Si(100)-(2×1), with one NH2 and one H on each dimer, and every NH2 on the same side of the row, band of the wag of NH2 bonded to Si (mixed with the Si-N stretch of NH2 bonded to Si; 4 modes per cell), 1.2 nm² cell | rev-vdW-DF2 | intensity-weighted centroid of the harmonic frequencies 523 1/cm
(101) surface of α-cristobalite SiO2 with 4.9 Q³ silanols/nm², band of the Si-O stretch of OH bonded to Si (mixed with the bend of OH bonded to Si; motion of the slab's own bonds; 4 modes per cell) at the reacting site before the step O-H* + HfCp(NMe2)3 → O-Hf(C5H5)(NMe2)2* + HNMe2, simulation cell of 1.6 nm² | r2SCAN+rVV10 (remark: such values missed their lab check in r2SCAN+rVV10) | intensity-weighted centroid of the harmonic frequencies 912 1/cm | harmonic wavenumber after deuteration (H → D) 907 1/cm